DFT results

crystal	symmetry	case	method	remark	result
Pb2CdS3(0 0 1) surface	Cmcm	5.8 Å thick film	MS1	-	ionisation energy 4.67 eV
La2Pd6P(0001) surface	R-3m	22.6 Å thick film	r2SCAN	-	avg. NN distance rNN 2.527 angstrom; distance between the top and bottom atomic planes of the slab 20.18 angstrom; minimum distance between any two atoms 2.386 angstrom
IrNi3Se8	P-3m1	two-dimensional structure, thickness of 2 layers	r2SCAN+rVV10	-	near-Fermi-level density of states (DOS, window half-width ≈ 0.2 eV) 0.346 states/eV per atom
SrMg2Rh	R3m	-	r2SCAN+SOC	-	near-Fermi-level density of states (DOS, window half-width ≈ 0.2 eV) 0.459 states/eV per atom; mean magnitude of the group velocity on the Fermi surface 5.307 10⁵ m/s
V6Mo	P-1	-	r2SCAN	-	volume per atom 13.6 Å³/atom
AlNbC2(10-10) surface	R-3m	9.0 Å thick film	HISS	doubtful: it includes the strain energy of another functional's geometry	surface energy per unit area 3.46 J m-2
ordered Sr0.5Ca0.5Se1.5S0.5	Aem2	-	r2SCAN	-	D_calc 4.337 g/cm^3; avg. NN distance rNN 2.585 angstrom; length of lattice vector a 7.709 angstrom; unit cell dimension b 8.879 angstrom; unit cell dimension c 8.875 angstrom; average distance between each Se atom and its closest neighbour 2.349 angstrom
Fe6Co2PdPtNi6	Fmm2	-	PBEsol+DMFT	-	largest lasting magnetic moment of any d shell in the paramagnetic regime 2.595 μ_B; largest instantaneous d-shell magnetic moment 2.805 μ_B
Zr2CuZn6	-	(0001) film, about 11 Å thick (on the ordered crystal's own axes), with Hg for the outermost Zn	PBEsol	-	avg. NN distance rNN 2.593 angstrom; thickness excluding van der Waals radii 9.863 angstrom; distance from a substituted site to the nearest host atom in the film 2.708 angstrom
MgPb3Se2Te2	R3m	Pb_Te⁰ (next to 6 Pb), 32-atom supercell	r2SCAN+rVV10	doubtful: the moment doesn't fit the electron count, so bands are partly filled on this k-mesh	net μ_spin per cell 1.852 μ_B; maximum atom-resolved spin moment 0.521 μ_B
CsPbCl2Br	Cmmm	Tl substituting for Pb, 1 in 6	r2SCAN	-	substitution energy 1.39 eV
Ba2Mg3Al	R-3m	-	LDA	-	near-Fermi-level density of states (DOS, window half-width ≈ 0.4 eV) 0.809 states/eV per atom